r2SCAN+SOC predicts that V_{La}[0] in cubic ordered LaMg₀.₇₅Zn₀.₂₅ (Im-3m) (32-atom host supercell, chemical potentials taken from the elemental phases) (remark: doubtful: it includes the strain energy of another functional's geometry) has a defect formation energy of 2.0 eV.
PBE gives a neutral Br vacancy in CsVBr3 (P63/mmc) (30-atom cell) (remark: not the ground state) a net spin moment of the cell of 19 μB and a largest spin moment on one atom of 3.315 μB.
As measured, Fe (Im-3m) has a work function of 4.31 eV (recommended value for pure surface). LDA predicts that a (0001)-oriented hcp Fe surface (15.4 Å slab) (remark: doubtful) has a work function of 5.2 eV.
SevenNet-0+D3(BJ) (machine-learned potential) predicts that Ge_{Al} in cubic AlCsO₂ (Fd-3m) (1-in-8 replacement) has a substitution energy of 3.8 eV.